{"compound": "Li2FeAlO4", "space_group": "Pmn2_1, no. 31", "system": "neutral lithium vacancy, 32-atom host supercell, chemical potentials taken from the elemental phases", "method": "DFT (PBEsol)", "defect formation enthalpy ΔHf [eV]": 4.3}
{"compound": "V11Ru", "space_group": "C2/m", "system": "Ta substituting for V (site 3 of 5), 1 in 22", "method": "DFT (LDA)", "D(E) averaged from about 0.4 eV below to about 0.4 eV above EF [states/eV per atom]": 1.313}
{"compound": "NaAgBi2W4O16", "space_group": "Cm, no. 8", "method": "hybrid DFT (HSE06)", "average distance from Ag to its 2 nearest neighbors [Å]": 2.319, "average distance from Na to its 2 nearest neighbors [Å]": 2.310}
{"compound": "γ-VH2", "space_group": "Fm-3m, no. 225", "system": "neutral oxygen interstitial defect, V-rich limit, 24-atom supercell", "method": "DFT (LDA)", "defect formation enthalpy ΔHf [eV]": -1.4}
{"compound": "Nb14WPt", "space_group": "Cmmm", "system": "neutral C interstitial, 32-atom cell, from the pure elements", "method": "optB88-vdW", "remark": "doubtful: it includes the strain energy of another functional's geometry", "defect formation enthalpy ΔHf [eV]": -0.3}
{"compound": "CsCaSbBr6", "space_group": "P312", "method": "MACE-MPA-0 (machine-learned potential)", "frequency of the lowest Γ-point optical mode (negative values denote imaginary frequencies) [cm⁻¹]": 28.25}
{"compound": "CaFAt", "space_group": "P4/nmm", "system": "sheet, 2 layers", "method": "HSEsol", "calculated energy band gap [eV]": 3.9}
{"compound": "Ti5VRh6 (001)", "space_group": "Immm, no. 71", "system": "t_film = 12.1 Å", "method": "DFT (PBEsol)", "D(E) averaged from about 0.2 eV below to about 0.2 eV above EF [states/eV per atom]": 0.923}
{"compound": "Sn4SeS4", "space_group": "I4/m, no. 87", "method": "DFT (PBEsol)", "formation enthalpy [eV atom⁻¹]": -0.4}
{"compound": "Sc2ZnAl3", "space_group": "P6_3/mmc, no. 194", "method": "r²SCAN+D3(BJ)", "D(E) averaged from about 0.4 eV below to about 0.4 eV above EF [states/eV per atom]": 0.631}
{"compound": "TiNb3C2P2", "space_group": "P3m1, no. 156", "system": "selenium-on-phosphorus substitution (next to 3 Nb and 3 Ti), 1 out of 8", "method": "DFT (r2SCAN)", "D(E) averaged from about 0.4 eV below to about 0.4 eV above EF [states/eV per atom]": 0.303}
{"compound": "PtPd5", "space_group": "C2/m", "system": "(100) surface, 6.7 Å film", "method": "DFT (r2SCAN)", "electron work function [eV]": 5.3}
{"compound": "Cs2PdH4", "space_group": "I4/mmm", "method": "HISS", "bulk modulus [GPa]": 12}
{"compound": "La2Ni2GeAs", "space_group": "P-6m2, no. 187", "system": "indium-on-germanium substitution, 1 out of 4", "method": "r²SCAN+rVV10", "D(E) averaged from about 0.4 eV below to about 0.4 eV above EF [states/eV per atom]": 0.685}
{"compound": "Cd9Se3Te5S", "space_group": "P3", "system": "far pair", "method": "hybrid DFT (HSE06)", "calculated largest energy gap near the Fermi level [eV]": 1.170, "calculated energy gap between occupied and unoccupied states [eV]": 1.170, "E_int of the pair (< 0 for attraction) [eV]": -0.031}
{"compound": "ZrTaIr2", "space_group": "P4/mmm, no. 123", "system": "neutral zirconium on the tantalum site, 32-atom host supercell, chemical potentials taken from the elemental phases", "method": "hybrid DFT (HSE06)", "remark": "doubtful: it includes the strain energy of another functional's geometry", "defect formation enthalpy ΔHf [eV]": -0.3}
{"compound": "Li2O", "system": "(311) slab, ~14 Å thick, outermost Li replaced by Ag", "method": "DFT (PBEsol)", "electron affinity (EA) [eV]": 3.7}
{"compound": "Ru2B3", "space_group": "P6_3/mmc, no. 194", "system": "palladium-on-ruthenium substitution, dopant: Pd, 25%", "method": "DFT (LDA)", "D(E) averaged from about 0.4 eV below to about 0.4 eV above EF [states/eV per atom]": 0.294}
{"compound": "CrAl12", "system": "(001) film, about 8 Å thick, with Zn for the outermost Al", "method": "hybrid DFT (HSE06)", "D(E) averaged from about 0.2 eV below to about 0.2 eV above EF [states/eV per atom]": 0.300, "max. atomic spin moment ms [Bohr magnetons]": 3.285}
{"compound": "Cu17In2", "space_group": "R-3m, no. 166", "system": "germanium-on-indium substitution, 1 out of 4", "method": "DFT (r2SCAN)", "energy of substitution [eV]": 1.2}
{"compound": "CaTaNO2 (100)", "space_group": "I4/mcm, no. 140", "system": "t_film = 10.9 Å", "method": "r²SCAN+D3(BJ)", "surface energy [J/m2]": 1.5}
{"compound": "Ni3Si (100)", "space_group": "I4/mmm, no. 139", "system": "t_film = 7.0 Å", "method": "TASK", "electron work function [eV]": 4.3}
{"compound": "Mg2AgInSe4", "space_group": "Cm, no. 8", "system": "lead-on-silver substitution, 1 out of 4", "method": "DFT (r2SCAN)", "lattice constant a [Å]": 15.47, "cell parameter along the b axis [Å]": 4.367, "c [Å]": 7.318, "average nearest-neighbor distance at the 4-coordinate dopant site [Å]": 2.920, "volumetric strain based on volume per atom [%]": 2.707}
{"compound": "BaAu3Ga2", "space_group": "P6/mmm, no. 191", "method": "DFT (r2SCAN)", "D_calc [g/cm3]": 11.04, "avg. NN distance rNN [Å]": 2.811}